DFT results

formula & symmetry & system & observed & method & result \\
\hline
NiAs-type BaO & P6$_{3}$/mmc & [1$\bar{1}$00] axis strained uniaxially by -1.2% & unstrained BaO (NaCl type, Fm-3m): smallest direct gap = 3.98 eV (single crystal, 2 K, direct gap at X point) & DFT (PBEsol) & calculated smallest direct gap 2.429 eV \\
NbLaBa$_{2}$O$_{6}$ & R$\bar{3}$ & (0001) plane strained biaxially by -1.6% & - & HSE06 hybrid DFT & calculated smallest direct gap 4.750 eV \\
Ti$_{2}$MgO$_{5}$ & Cmcm & - & band gap = 3.6 eV (298 K) & r2SCAN meta-GGA & calculated smallest direct gap 3.234 eV \\
yttrium lutetium aluminum oxide (Y$_2$LuAlO$_6$) & R-3 & +2% (10-10) biaxial strain, out-of-plane dimension fixed & - & r2SCAN0+SOC & calculated smallest direct gap 6.940 eV \\
BaCu2GeS3Se & P1 & +2% biaxial strain in the (100) plane, other dimensions held & - & DFT (PBEsol) & calculated smallest direct gap 0.870 eV \\
ordered In$_{0.5}$Al$_{0.5}$P & P3m1 & - & In0.5Al0.5P (alloy, F-43m): smallest direct gap = 2.61 eV (film, 6e+17 carriers per cm³, p-type cladding layer in laser structure, photoreflectance) & DFT (PBEsol) & calculated smallest direct gap 1.545 eV \\
Mg2CdO3 & P-3m1 & - & - & revM11 & calculated smallest direct gap 9.673 eV \\
LiThNSe & R-3m & - & - & r2SCAN meta-GGA & calculated smallest direct gap 2.302 eV \\
Bi$_{2}$ScSbS$_{6}$ & P1 & [001] axis strained uniaxially by -2.4% & - & SCAN & calculated smallest direct gap 1.911 eV \\
Sr$_{2}$Ba$_{2}$P$_{2}$O & I4/mmm & +2% biaxial (001) strain at constant perpendicular cell length & - & HSE06 hybrid DFT & calculated smallest direct gap 1.326 eV; E$_{strain}$ 8.692 meV/atom; average of the two in-plane principal stresses (tension taken as positive) 2.335 GPa \\
CuLiS & P6$_{3}$/mmc & - & - & r2SCAN meta-GGA & calculated smallest direct gap 1.309 eV \\
C2HgN2 & I-42d & at 1 GPa & - & HSEsol & calculated smallest direct gap 6.162 eV \\